DFT-r2SCAN run on amorphous In-Ga-Zn-O (In:Ga:Zn = 5:1:3), Zn atom (bonded to 4 O; 2.50 Å from the defect) at an O vacancy with one H 2.5 Å away (charge -1; as H on metal; the missing O was bonded to 3 In and 1 Zn; the metals nearest to the vacant site are In at 1.6 Å, In at 1.8 Å, Zn at 2.7 Å, In at 2.7 Å and In at 3.3 Å) (remark: not checked against measurements; a learned potential made the glass; metals trap two of the electrons, and in HSE06 such forms are almost never as stable as charge +1; without the cell's charged background, about 0.2 eV higher per unit of positive charge; with the core hole its sign may differ) finished: Zn 1s XPS binding energy shift (initial-state approximation) referenced to the mean of all Zn sites in the defect-free film = 0.19 eV, initial-state zinc 1s core-electron binding energy minus that of the same atom without the defect = 0.26 eV